- Na<sub>6</sub>SbBi (11-20) (P-6m2, no. 187), 8.0 Å thick film: GGA-PBEsol electron work function 3.6 eV
- Cu<sub>3</sub>Sn (0001) (P6<sub>3</sub>/mmc, no. 194), 4.3 Å thick film: r2SCAN+D3(BJ) electron work function 4.4 eV
- Ti<sub>4</sub>C<sub>3</sub>N (11-20) (R-3m, no. 166), 6.0 Å thick film: GGA-PBEsol electron work function 3.6 eV
- ordered NbAs<sub>0.5</sub>P<sub>0.5</sub> (010) (Imm2, no. 44), 5.1 Å thick film: PBE+rVV10L electron work function 4.5 eV
- PdNiSi<sub>2</sub>, (010) film, ca. 11 Å thick, in the ordered crystal's own setting: GGA-PBEsol electron work function 4.8 eV
- dhcp Al (P63/mmc), (0001) surface, 4.7 Å film: GGA-PBEsol electron work function 4.2 eV [measured: Al (fcc, Fm-3m): work function 4.2 eV (photoelectric)]
- Na<sub>2</sub>LiSn (10-10) (P6<sub>3</sub>/mmc, no. 194), 13.0 Å thick film: DFT-LDA electron work function 3.2 eV
- tellurium, (0001) film, roughly 8 Å in thickness, outermost Te sites occupied by S: GGA-PBEsol electron work function 5.2 eV
- rock-salt zirconium nitride (110) (Fm-3m, no. 225), 9.7 Å thick film: GGA-PBE electron work function 2.8 eV [measured: ZrN (Fm-3m): work function 3.9 eV]
- Fe<sub>2</sub>PtNi<sub>9</sub> (0001) (P-3m1, no. 164), 12.4 Å thick film: GGA-PBE electron work function 5.1 eV
- MoSSe, Cl replacing Se (ClSe) in a sheet, 25% Cl substitution: GGA-PBE (remark: doubtful) electron work function 3.9 eV
- cubic tantalum carbide (110), 9.4 Å thick film: vdW-DF-C09 electron work function 3.9 eV [measured: TaC (Fm-3m): work function 3.7 eV (vacuum work function)]